1. Ag₂NiSn(100) surface (Pmn2₁), 9.1 Å thin film: DFT-PBEsol mean distance to the nearest neighbour 2.690 Å, distance between the film's outermost nuclei 7.115 Å, shortest distance between two atoms 2.562 Å
2. TaMoC₂(112̄0) surface (P6̄m2), 7.3 Å thin film: DFT (LDA) mean distance to the nearest neighbour 2.092 Å, distance between the film's outermost nuclei 5.748 Å, shortest distance between two atoms 1.989 Å
3. YAuGe(112̄0) surface (P6₃mc), 8.9 Å thin film: DFT-PBE mean distance to the nearest neighbour 2.689 Å, distance between the film's outermost nuclei 7.098 Å, shortest distance between two atoms 2.606 Å
4. rammelsbergite (NiAs2) (Pnnm), (100) surface, 4.7 Å film: DFT (LDA) mean distance to the nearest neighbour 2.222 Å, distance between the film's outermost nuclei 4.084 Å, shortest distance between two atoms 2.208 Å
5. ordered Mg₀.₅Zn₀.₅Se(112̄0) surface (P3m1), 6.2 Å thin film: DFT-r2SCAN mean distance to the nearest neighbour 2.435 Å, distance between the film's outermost nuclei 4.458 Å, shortest distance between two atoms 2.366 Å
6. RhPt(112̄0) surface (R3̄m), 9.5 Å thin film: DFT-PBEsol mean distance to the nearest neighbour 2.639 Å, distance between the film's outermost nuclei 8.011 Å, shortest distance between two atoms 2.603 Å
7. TaNbAl6 (C2/m), (010) surface, 5.7 Å film: DFT-PBEsol mean distance to the nearest neighbour 2.696 Å, distance between the film's outermost nuclei 3.877 Å, shortest distance between two atoms 2.660 Å
8. Li2TaNbO6 (R-3), (11-20) surface, 10.4 Å film: DFT-PBE (remark: doubtful: the cells may differ in a second way, such as a distortion that only some of them made, so their differences needn't come from the stated change) mean distance to the nearest neighbour 1.905 Å